Computed values

the reaction MoO(NH)Cl4* → MoO(HCl)NCl3* on Mo/N-terminated β-Mo2N(001) was studied in rev-vdW-DF2 (remark: the barrier may be too low, as DFT didn't follow the whole path), where its breaking N-H bond distance at the TS equals 1.91 angstrom, its r(Cl···H) of the newly forming bond in the transition structure equals 1.34 angstrom, its magnitude of the imaginary frequency at the transition state in the rigid-slab approximation equals 69 cm^-1, its total net Bader charge of the adsorbed species in the TS geometry equals -2.25 e and its ZPE correction to the forward barrier equals -0.12 eV.